r²SCAN+rVV10 run on RbPb2AsBr2 (space group P-6m2) finished: ΔH_f = -1.04 eV atom⁻¹
PBE+D3(BJ) run on zinc-blende GaAs (space group F-43m) finished: ΔH_f = -0.31 eV atom⁻¹; vs observed: formation enthalpy -71 kJ/mol, or -0.37 eV/atom
GGA-PBE run on NiIr2Si6 (space group Immm) finished: ΔH_f = -0.46 eV atom⁻¹
GGA-PBE run on K8LiAlP4 (space group C2/m) finished: ΔH_f = -0.35 eV atom⁻¹
GGA-PBEsol run on HfZr3CN3 (space group Amm2) (remark: doubtful: it includes the strain energy of another functional's geometry) finished: ΔH_f = -1.75 eV atom⁻¹
PBE+D3 run on ordered Ga0.5Al0.5Te (space group P3m1) (remark: doubtful: it includes the strain energy of another functional's geometry) finished: ΔH_f = -0.37 eV atom⁻¹
PBE+D3(BJ) run on Al2SeS (space group R3m), sheet, 1 layer finished: ΔH_f = -0.73 eV atom⁻¹
PBE+D3 run on ordered ZnS0.6Se0.4 (space group R3m) (remark: doubtful: it includes the strain energy of another functional's geometry) finished: ΔH_f = -0.71 eV atom⁻¹
GGA-PBEsol run on Zr2VC3 (space group Immm) finished: ΔH_f = -0.66 eV atom⁻¹
PET-OMat-S (machine-learned potential) run on LiFe6Ge4 (space group R-3m) (remark: not the ground state) finished: ΔH_f = -0.16 eV atom⁻¹
PBE+D3(BJ)+SOC run on Al6In2Te2Se3S3 (space group P3m1) finished: ΔH_f = -0.55 eV atom⁻¹
LDA run on InGaO3 (space group R3c) (remark: doubtful: it includes the strain energy of another functional's geometry) finished: ΔH_f = -1.99 eV atom⁻¹